r²SCAN gives CaAgZn$_2$Ga$_2$ (#164) an absorption of a small sphere in water (400 to 700 nm) of 16 μm²/μm³ and an absorption of a small sphere in water (700 to 1350 nm) of 4.7 μm²/μm³. r²SCAN predicts that La3Ni8Ga (R3m) has an absorption of a small sphere in water (400 to 700 nm) of 12 μm²/μm³ and an absorption of a small sphere in water (700 to 1350 nm) of 4.2 μm²/μm³. r²SCAN predicts that AuSn$_2$P (#160) has an absorption of a small sphere in water (400 to 700 nm) of 11 μm²/μm³ and an absorption of a small sphere in water (700 to 1350 nm) of 2.7 μm²/μm³. r²SCAN+rVV10 predicts that tetragonal Ba2USe2S2 (I4/mmm) has an absorption of a small sphere in water (400 to 700 nm) of 2.9 μm²/μm³ and an absorption of a small sphere in water (700 to 1350 nm) of 1.3 μm²/μm³. r²SCAN gives Hf$_2$AuAl$_2$ (#127) an absorption of a small sphere in water (400 to 700 nm) of 11 μm²/μm³ and an absorption of a small sphere in water (700 to 1350 nm) of 4.3 μm²/μm³. r²SCAN gives MgHfRhIr (#216) an absorption of a small sphere in water (400 to 700 nm) of 21 μm²/μm³ and an absorption of a small sphere in water (700 to 1350 nm) of 4.4 μm²/μm³. r²SCAN gives Sr$_2$NiRh$_3$As$_4$ (#115) an absorption of a small sphere in water (400 to 700 nm) of 29 μm²/μm³ and an absorption of a small sphere in water (700 to 1350 nm) of 7.2 μm²/μm³. r²SCAN predicts that RhPdZnIn (#47) has an absorption of a small sphere in water (400 to 700 nm) of 20 μm²/μm³ and an absorption of a small sphere in water (700 to 1350 nm) of 6.3 μm²/μm³. r²SCAN gives Ti2NbIr5 (Pbam) an absorption of a small sphere in water (400 to 700 nm) of 7.5 μm²/μm³ and an absorption of a small sphere in water (700 to 1350 nm) of 3.3 μm²/μm³. r²SCAN gives La$_2$RuIrGe$_4$ (#38) an absorption of a small sphere in water (400 to 700 nm) of 19 μm²/μm³ and an absorption of a small sphere in water (700 to 1350 nm) of 7.2 μm²/μm³. r²SCAN+rVV10 gives Au$_2$InAlSe$_4$ (#82) an absorption of a small sphere in water (400 to 700 nm) of 8.5 μm²/μm³ and an absorption of a small sphere in water (700 to 1350 nm) of 2.1 μm²/μm³. r²SCAN gives Sr$_2$RhAuAl$_4$ (#38) an absorption of a small sphere in water (400 to 700 nm) of 25 μm²/μm³ and an absorption of a small sphere in water (700 to 1350 nm) of 6.8 μm²/μm³. r²SCAN predicts that L10 CuAu (#123) has an absorption of a small sphere in water (400 to 700 nm) of 30 μm²/μm³ and an absorption of a small sphere in water (700 to 1350 nm) of 1.5 μm²/μm³. r²SCAN gives Ag$_2$Au (#63) an absorption of a small sphere in water (400 to 700 nm) of 39 μm²/μm³ and an absorption of a small sphere in water (700 to 1350 nm) of 1.1 μm²/μm³. r²SCAN predicts that cubic Laves phase GdAl$_2$ has an absorption of a small sphere in water (400 to 700 nm) of 13 μm²/μm³ and an absorption of a small sphere in water (700 to 1350 nm) of 4.3 μm²/μm³. r²SCAN+rVV10 gives La$_3$AlC$_3$ (#51) an absorption of a small sphere in water (400 to 700 nm) of 23 μm²/μm³ and an absorption of a small sphere in water (700 to 1350 nm) of 7.5 μm²/μm³.